First-principles data

Mo₄Co₂NiAg (#25), lattice fixed to that of Mo₄Co₂CuNi; r2SCAN; mean distance to the nearest neighbour 2.563 Å; mean distance from the Ag site to its 12 nearest neighbours 2.683 Å
Ag₃TeO₃F₃ (#146), lattice fixed to that of Ag₃SeO₃F₃; r2SCAN; mean distance to the nearest neighbour 2.043 Å; mean distance from the Te site to its 3 nearest neighbours 1.841 Å